{"compound": "HfZrO₄", "space_group": "No. 7", "system": "Y on the Hf site adjacent to Y on the Hf site, ordered alloy structure", "method": "HSE06", "remark": "the host may rearrange around Y_Hf–Y_Hf(+2); the host may rearrange around Y_Hf(+1)", "binding energy of the complex for Y(Hf)⁺¹ + Y(Hf)⁺¹ -> (Y(Hf)-Y(Hf))⁺² (> 0 is attractive) [eV]": 0.23}
{"compound": "Ti₂Pt₂SnSi", "space_group": "No. 6", "system": "B on the Si site, 1a site at x = 0.25, y = 0, z = 0.24, growth conditions giving the lowest defect formation energy", "method": "r²SCAN with HSE06 band edges", "formation energy with the Fermi level at midgap [eV]": 2.63}
{"compound": "NaLa₂IrO₆(010) surface", "space_group": "No. 14", "system": "terminated by O over O and La", "method": "r2SCAN", "local magnetic moment of the topmost Ir atoms [μ_B]": 0.73}
{"compound": "Zn₂BeO₃", "space_group": "No. 44", "system": "missing Be atom", "method": "r²SCAN with HSE06 band edges", "remark": "further charges may be stable", "(-1/-2) thermodynamic transition level above the valence band edge [eV]": 1.84, "(-1/-2) thermodynamic transition level below the conduction band edge [eV]": 1.73}